crystal; space group; system; theory; remark; electron effective mass [electron masses]; expt.
cubic SrPbTi₂O₆; Fm3̄m, #225; -; DFT (PBE); doubtful; 0.63; -
rhombohedral ScBN₂; R3m, #160; -; DFT (PBEsol); -; 1.27; -
trigonal Zn₆SSe₃Te₂; P3m1, #156; at 1.5 GPa; GLLB-SC; -; 0.12; -
zinc-blende SiGe; -; -; DFT (PBEsol); -; 0.27; -
InS; -; 2D sheet, +0.75% in-plane uniaxial strain perpendicular to the shortest lattice vector; PBE+SOC; -; 0.24; -
14H-SiC; P3m1; -1.2% biaxial strain in the (0001) plane; GLLB-SC; -; 0.51; unstrained SiC (phase not stated): electron mass = 0.6 m_e (mean value)
rhombohedral CdZnSi₂S₆; R3, #146; -; DFT (PBEsol); -; 0.57; -
SiO2; P6422; -2.4% biaxial strain in the (0001) plane; r²SCAN+rVV10; -; 0.52; SiO2 (amorphous): electron mass = 0.5 m_e (film, tunnelling effective mass, thermally grown thin oxide, Fowler-Nordheim tunnelling)
rhombohedral perovskite KNbO₃; -; under uniaxial strain of +1% in the [112̄0] direction; DFT (PBEsol); -; 0.54; -
NaCl-type CuBr; -; -; r²SCAN+D3(BJ); -; 0.33; CuBr (phase not stated): electron mass = 0.21 m_e (weighted average over directions)
hexagonal Na₃Sb; P6₃/mmc, #194; -; GLLB-SC; -; 0.15; -
rhombohedral TlGeI₃; R3m, #160; -; mBJ; -; 0.34; -
cubic LaSnAlTiO₆; F4̄3m, #216; under uniaxial strain of -1% in the [111] direction; DFT (PBE); doubtful: the cell's symmetry or starting geometry may have kept it from a lower structure; 1.45; -
orthorhombic KTlAl₂H₈; Cmmm, #65; -; DFT (PBEsol); -; 0.32; -
orthorhombic Li₂PtP₂O₇; Imma, #74; -; rSCAN; -; 3.18; -
monoclinic CsLuC₂O₆; C2/c, #15; under uniaxial strain of +1% in the [100] direction; DFT (PBE); -; 1.01; -
orthorhombic GeF₂; Pnma, #62; -0.75% (001) biaxial strain; revPBE+D3(BJ); -; 1.02; -
cubic Si₅Ge₃; P4̄3m, #215; -; DFT (PBE); -; 0.33; -
monoclinic SnSiO₄; Cc, #9; under uniaxial strain of -1.2% in the [010] direction; DFT (PBEsol); -; 0.53; -
orthorhombic Ca₃AsSb; Pmm2, #25; -; vdW-DF-cx; doubtful; 0.88; -
trigonal Al₂PCl; P3m1, #156; -; DFT (PBEsol); -; 0.36; -
tetragonal MgZnO₂; P4̄m2, #115; biaxially strained by -2.4% in the (110) plane, cell otherwise fixed; r2SCAN meta-GGA; -; 0.30; -
Cs2Zn2Cl3Br3; P-6m2; +1.2% biaxial strain in the (10-10) plane; DFT (PBE); -; 0.38; -
hexagonal GaBN₂; P6̄m2, #187; -; r²SCAN+rVV10; -; 0.60; -
rhombohedral Rb₂LiLuCl₆; R3̄m, #166; -; WC; -; 1.05; -
Cs2LiGaH4F2; C2/m; -1% uniaxial strain along [001]; DFT-LDA; -; 0.54; -
orthorhombic MgCdZn₂O₄; Amm2, #38; +2.4% (001) biaxial strain; PBEsol+D3(BJ); -; 0.17; -
HgZnS2; Cm; -; GLLB-SC; -; 0.12; -
AlBN2; R3m; +1% biaxial strain in the (0001) plane; DFT (PBE); -; 0.43; -
monoclinic NaCdBO₃; C2/c, #15; -; LAK; -; 0.44; -
trigonal HgPbSe₂; P3m1, #156; -; PBE+D3(BJ); -; 0.14; -
ZrTi3O8; Immm; -; DFT (PBE); -; 0.98; -